First-principles data

crystal & symmetry & method & shear strain corresponding to the ideal shear strength [%] & peak shear stress of the perfect crystal on (001) along the a axis [GPa] \\
\hline
YPaC$_{2}$ & R$\bar{3}$m & r2SCAN & 20 & 13.6 \\
Ca$_{2}$Pt$_{6}$Si$_{3}$ & P$\bar{6}$2m & r2SCAN & 22 & 6.54 \\